Calculated properties

With LAK + defect scattering theory, we obtain for interstitial Cl in Pt2Si in I4/mmm (remark: not checked against measurements; a host atom left its site as it relaxed; may depend on the cell's size; spin-orbit coupling would change it) an orientationally averaged specific residual resistivity (dilute limit) of 22.9 μΩ cm per at.%. Calculations on Ba-doped SrTiO₃ perovskite (3 Ba replacing Sr per 4 f.u.) (lowest arrangement found, (001) film at +1% biaxial strain, space group Pmm2, pseudocubic axes a ≤ b) with DFT-LDA (remark: the same calculation in PBEsol on the r2SCAN+rVV10 structure missed its lab check; for one orientation of the dopants) yield a clamped-ion permittivity ε_∞,a of 6.01, a high-frequency dielectric constant along b of 6.01 and an optical dielectric constant along the c axis of 6.43. Calculations on LiIr in #187 with r2SCAN meta-GGA (remark: not checked against measurements) yield a total Fermi surface area, summed over both spins of 38.2 Å⁻², a ⟨v_F⟩ of 8.45 ×10⁵ m/s and a density of states at the Fermi level of 0.573 states/(eV atom). With r2SCAN meta-GGA, we obtain for ruthenium diffusion via vacancies in titanium diboride in #191 (on Ti's site, paired with a vacancy of Ti) (remark: this method missed its lab check; may not be converged with the cell's size) an activation energy of diffusion at a fixed vacancy concentration of 4.97 eV. Calculations on the reaction MoCp2H2 → MoH(C5H5)2* + H* (MoCp2H2 = bis(cyclopentadienyl)dihydridomolybdenum) at a full inhibitor layer of butanethiol (bound by BuSH → C4H9S* + ½ H2; 5.9 per nm²), less one molecule per cell, on clean Mo(110) (1.54 nm² cell, gas at 10 Pa) with transition-state theory on r²SCAN+rVV10 (remark: not checked against measurements; assumes that the H is carried off; from a constrained structure, not a true saddle; the inhibitors move aside, over an unknown barrier; the top may be a constrained point on the way into the layer; with estimated vibrations) yield a log10(net TOF / s⁻¹) at 150 °C, without competing reactions of -10.4, a log10(net TOF / s⁻¹) at 250 °C, without competing reactions of -8.6 and a log10(net TOF / s⁻¹) at 350 °C, without competing reactions of -7.4. Calculations on HfCl4 adsorbed on a full inhibitor layer of acetic acid (bound by AcOH + OH* → C2H3O2* + H2O; 0.7 per nm²) on methylated amorphous SiO2 (a model of SiOCH), with 2.8 Si-CH3 and 1.4 OH per nm² (1.45 nm² cell) with transition-state theory on ωB97M-V//r²SCAN+rVV10 (remark: not checked against measurements; one patch of a glass that a learned potential made; the slab may have a lower form; with estimated vibrations) yield a k_B T² d ln k_des/dT for molecular desorption at 250 °C of 1.05 eV, a log10 of the rate constant for non-dissociative desorption in s⁻¹ at 150 °C of 4.5, a log10 of the rate constant for non-dissociative desorption in s⁻¹ at 250 °C of 6.9 and a log10 of the rate constant for non-dissociative desorption in s⁻¹ at 350 °C of 8.6. With rev-vdW-DF2//r²SCAN+rVV10, we obtain for tricarbonyl(trimethylenemethane)ruthenium adsorbed on a full inhibitor layer of aniline (bound by aniline + OH* → C6H6N* + H2O; 4.2 per nm²) on Cu2O(100) with 5.6 bridging OH per nm² (a model of copper's native oxide) (1.43 nm² cell) (remark: not checked against measurements) an energy of molecular adsorption, with negative values meaning bound of -0.43 eV. With optB88-vdW//r²SCAN+rVV10, we obtain for MoO2Cl2 adsorbed on a full inhibitor layer of benzenethiol (bound by PhSH + OH* → C6H5S* + H2O; 2.7 per nm²), less one molecule per cell, on a-Al₂O₃ (7.2 OH/nm²) (1.11 nm² cell) (remark: not checked against measurements; one patch of a glass that a learned potential made; the slab has a lower form) an energy of molecular adsorption, with negative values meaning bound of -1.44 eV.